DFT results

4H-SiC (P63mc), C on Si's site next to interstitial C, in its lowest form at each charge / DD-r²SCAN (remark: not checked against measurements) / relaxation volume (charge +1, Fermi level at the valence band top) 0.7 Å³ / relaxation volume (charge +1, Fermi level at the conduction band bottom) 1.1 Å³ / slope of the formation energy with tensile biaxial strain in the (001) plane (charge +1, Fermi level at the valence band top) -41 meV/% / slope of the formation energy with tensile strain under uniaxial stress along [100] (charge +1, Fermi level at the valence band top, minimum over orientations) -86 meV/% / slope of the formation energy with tensile strain under uniaxial stress along [100] (charge +1, Fermi level at the valence band top, maximum over orientations) 123 meV/%
alpha-aluminum(III) oxide (R-3c, no. 167), complex of Si replacing Al and La replacing Al, minimum-energy configuration at every charge state / DD-r²SCAN (remark: not checked against measurements) / relaxation volume (charge -1, Fermi level at the valence band top) 27.9 Å³ / relaxation volume (charge -1, Fermi level at the conduction band bottom) 19.9 Å³ / slope of the formation energy with tensile biaxial strain in the (001) plane (charge -1, Fermi level at the valence band top) -997 meV/% / slope of the formation energy with tensile strain under uniaxial stress along [100] (charge -1, Fermi level at the valence band top, minimum over orientations) -381 meV/% / slope of the formation energy with tensile strain under uniaxial stress along [100] (charge -1, Fermi level at the valence band top, maximum over orientations) -314 meV/%
rutile tin(IV) oxide, Ca replacing Sn, minimum-energy configuration at every charge state / DD-r²SCAN (remark: not checked against measurements) / relaxation volume (charge 0) 12.6 Å³
cubic scandium sesquioxide, complex of a missing Sc atom and Y replacing Sc, most stable configuration on the diffusion path / HSE (remark: a rival form or path lies close; not checked against measurements) / relaxation volume (charge -3, Fermi level at the valence band top) 17.6 Å³ / relaxation volume (charge -3, Fermi level at the conduction band bottom) 13.7 Å³
α-quartz germanium(IV) oxide (P3121, no. 152), Zr in an interstitial position, most stable configuration on the diffusion path / HSE (remark: a rival form or path lies close; not checked against measurements) / relaxation volume (charge +4, Fermi level at the valence band top) -16.5 Å³ / relaxation volume (charge +4, Fermi level at the conduction band bottom) 19.4 Å³
ferroelectric orthorhombic hafnium(IV) oxide, complex of N replacing O and N replacing O, minimum-energy configuration at every charge state / DD-r²SCAN (remark: not checked against measurements) / relaxation volume (charge +3, Fermi level at the valence band top) 11.1 Å³ / relaxation volume (charge +3, Fermi level at the conduction band bottom) 16.5 Å³
aluminium nitride, complex of Hf replacing Al and Ca replacing Al, minimum-energy configuration at every charge state / DD-r²SCAN (remark: not checked against measurements) / relaxation volume (charge +1, Fermi level at the valence band top) 19.6 Å³ / relaxation volume (charge +1, Fermi level at the conduction band bottom) 26.6 Å³ / slope of the formation energy with tensile biaxial strain in the (001) plane (charge +1, Fermi level at the valence band top) -419 meV/% / slope of the formation energy with tensile strain under uniaxial stress along [100] (charge +1, Fermi level at the valence band top, minimum over orientations) -167 meV/% / slope of the formation energy with tensile strain under uniaxial stress along [100] (charge +1, Fermi level at the valence band top, maximum over orientations) -138 meV/%
zinc-blende InP (F-43m), interstitial C, in the lowest form on its migration path / GGA-PBEsol (remark: the same calculation in r2SCAN missed its lab check) / relaxation volume (charge 0) 14.8 Å³